Calculated properties

(100)-oriented MoNi5 surface [No. 65], 5.3 Å film by r²SCAN → surface energy 2.7 J/m²
ZrNb2Si2C5 [No. 156], Ge_C center (next to 3 Nb and 1 Si), 1 in 20 by HISS → density of states within about 0.4 eV of the Fermi level 0.177 states/eV per atom
YCuOSe [No. 129], Ni_Cu center, 1 in 8 by GGA-PBEsol → substitution energy 0.5 eV
AuCuIn2Te4 [I-42m], Pb substituting for Au, 1 in 5 by HSE → calculated widest gap near the Fermi level 0.408 eV, calculated gap between filled and empty levels 0.000 eV
(100)-oriented Ba2Mg6In surface [No. 12], 15.9 Å film by HSE → calculated band gap 0.0 eV
SiAs2, sheet by HISS → ionization potential 6.0 eV
MgCdZnSe3 [No. 8], neutral Vac_Se center (next to 2 Cd, 1 Mg and 1 Zn), 36-atom cell, from the pure elements by r2SCAN-L (remark: doubtful: it includes the strain energy of another functional's geometry) → formation energy 3.0 eV
Sr2ZnAl3 [Cm], Ba substituting for Sr (site 2 of 2), 1 in 8 by r2SCAN+SOC → density of states within about 0.4 eV of the Fermi level 0.426 states/eV per atom
(100)-oriented FeBi2F8 surface [No. 12], 9.3 Å film by r²SCAN → ionization potential 3.0 eV
GdCo3Ga2 [No. 191] by GGA-PBEsol (remark: doubtful) → lattice constant a 8.862 Å, lattice constant c 3.785 Å
Ag4AlInGa2S8 [No. 12] by LDA (remark: doubtful: it includes the strain energy of another functional's geometry) → energy of mixing from Ag2InGaS4 and Ag2AlGaS4 in the P-3m1 structure -0.485 meV/atom
(111)-oriented Ba2OsH6 surface [No. 225], 4.6 Å film by r²SCAN → surface energy 0.4 J/m²
Cd4Se3Te [No. 8] by r²SCAN → calculated band gap 0.8 eV
NaBiZr2O6 [No. 146], Sn_Bi center, 1 in 4 by r²SCAN (remark: doubtful: the cell isn't fully relaxed) → net spin moment of the cell 1 μB, largest spin moment on one atom 0.220 μB
Bi3GaO6 [P21/c], (001) surface, 12.2 Å film by HSE (remark: doubtful: the cells may differ in a second way, such as a distortion that only some of them made, so their differences needn't come from the stated change) → electron affinity 2.2 eV
(100)-oriented Ga2AlN2P surface [No. 44], 5.1 Å film by GGA-PBEsol → calculated smallest direct gap 1.525 eV